Si0.5Ge0.5(100)-p(2×2) buckled dimers + 13.1 O/nm² (adsorbed on the bare surface), removal of one surface atom as SiO(g), cell area 1.23 nm²
functional: HSE06//r²SCAN+rVV10
remark: not checked against measurements; a rebuilt layer, which a real surface needn't reach; an upper bound; one random arrangement of the alloy
removal energy at the easiest site found, with any ligands taken from the surface: 5.08 eV

mixed Br/F-terminated Si(100)-(2×1), made from the one-Br-per-dimer-atom surface by replacing 6.8 Br per nm² with F, removal of one surface atom as SiF4(g), cell area 1.18 nm²
functional: HSE06//r²SCAN+rVV10
remark: not checked against measurements; an upper bound
removal energy at the easiest site found, with any ligands taken from the surface: 4.15 eV

bare Au(111) following fluorine adsorption, 3.4 × 10¹⁴ cm⁻² F added, removal of one surface atom as AuF(g), cell area 0.87 nm²
functional: RPBE//r²SCAN+rVV10
remark: not checked against measurements; an upper bound
removal energy at the easiest site found, with any ligands taken from the surface: 1.95 eV

bare Mo(211) following sulfur adsorption, 4.1 × 10¹⁴ cm⁻² S added, removal of one surface atom as Mo(g), cell area 0.97 nm²
functional: rev-vdW-DF2//r²SCAN+rVV10
remark: not checked against measurements; an upper bound; r2SCAN+rVV10's magnetism here may be an artefact
removal energy at the easiest site found, with any ligands taken from the surface: 7.55 eV

GaAs (110) surface, bare before adsorption, with 5.9 × 10¹⁴ F atoms/cm² adsorbed, removal of one surface atom as AsF3(g), cell area 1.35 nm²
functional: RPBE//r²SCAN+rVV10
remark: not checked against measurements; a rebuilt layer, which a real surface needn't reach; an upper bound
removal energy at the easiest site found, with any ligands taken from the surface: 3.00 eV

bare Ir(111) following oxygen adsorption, 3.9 × 10¹⁴ cm⁻² O added, removal of one surface atom as Ir(g), cell area 0.76 nm²
functional: rev-vdW-DF2//r²SCAN+rVV10
remark: not checked against measurements; an upper bound
removal energy at the easiest site found, with any ligands taken from the surface: 8.84 eV

β-Si3N4(10-10) with 6.8 HBr/nm² adsorbed on the bare surface, removal of one surface atom as NH3(g), cell area 1.32 nm²
functional: HSE06//r²SCAN+rVV10
remark: not checked against measurements; a rebuilt layer, which a real surface needn't reach; an upper bound
removal energy at the easiest site found, with any ligands taken from the surface: 5.47 eV

ZrN (100) surface, bare before adsorption, with 4.8 × 10¹⁴ O atoms/cm² adsorbed, removal of one surface atom as Zr(g), cell area 0.84 nm²
functional: rev-vdW-DF2//r²SCAN+rVV10
remark: not checked against measurements; a rebuilt layer, which a real surface needn't reach; an upper bound
removal energy at the easiest site found, with any ligands taken from the surface: 10.73 eV